AlMnBi2O6 in R3, No. 146 | r2SCAN meta-GGA (remark: doubtful: it includes the strain energy of another functional's geometry) | energy of mixing from BiAlO3 and BiMnO3 in the R3c structure: 51.64 meV/atom